Simulation summary

r2SCAN+rVV10 with HSE06 band edges predicts that orthorhombic Nb₅B₆(010) on top of cubic AlAs(110) (remark: this method failed a lab check: a barrier's change between two metals on one substrate) has an electron barrier of 0.993 eV and a hole barrier of 0.987 eV.

r2SCAN+rVV10 gives orthorhombic CaTiO₃(010) deposited on tetragonal In₂S₃(001) a work of separation of 1.11 J/m², a shortest distance across of 2.20 Å and an interface dipole of -2.47 eV.

HSE06 with r2SCAN's spin-orbit shift predicts that a vertical Cu₂WS₄/In2Se3-tet heterostructure of monolayers has a calculated lower sheet's gap of 1.50 eV and a calculated upper sheet's gap of 2.48 eV.

r2SCAN+rVV10 with HSE06 band edges gives tetragonal CoPt(001) on top of trigonal SnS₂(0001) (remark: this method failed a lab check: a barrier's change between two metals on one substrate) an electron barrier of 0.664 eV and a hole barrier of 1.62 eV.

r2SCAN+rVV10 with HSE06 band edges gives orthorhombic IrSi(101) on top of trigonal Te(101̄0) (remark: this method failed a lab check: a barrier's change between two metals on one substrate) an electron barrier of 0.280 eV and a hole barrier of 0.132 eV.

r2SCAN+rVV10 gives ζ-Fe2N-type W₂C(101) deposited on monoclinic Y₂SiO₅(101̄) a shortest distance across of 1.97 Å and an interface dipole of 1.61 eV.

r2SCAN+rVV10 gives tetragonal CaHI(001) deposited on cubic SrTiO₃(100) a work of separation of 0.398 J/m², a shortest distance across of 3.18 Å and an interface dipole of -0.821 eV.

r2SCAN+rVV10 with HSE06 band edges gives a vertical WS₂/HfSSe heterostructure of monolayers an electron barrier from the lower sheet into the upper of 0.972 eV.

r2SCAN+rVV10 with HSE06 band edges gives Mn5Si3-type Y₅Si₃(101̄0) on top of monoclinic HgCdO₂(100) (remark: this method failed a lab check: a barrier's change between two metals on one substrate) an electron barrier of -0.348 eV and a hole barrier of 2.20 eV.

r2SCAN+rVV10 gives tetragonal Cu₂TeCl [I4̄2d, tetragonal] a density of 5.44 g/cm³, an energy above competing phases of 100 meV/atom, a cohesive energy of 3.28 eV/atom and a states at Fermi level of 0.88 per eV per atom.

r2SCAN+rVV10 predicts that monolayer SnSe2 on Hf(10-10) (remark: the sheet didn't stay whole) has a unrelaxed work of separation of 6.79 J/m², a spacing of 1.45 Å, a work function of the contact of 3.93 eV and a change of vacuum level on adding the sheet of 1.75 eV.

r2SCAN+rVV10 predicts that body-centered cubic Mo(110) deposited on hexagonal YCuO₂(101̄0) has a shortest distance across of 2.11 Å and an interface dipole of 1.25 eV.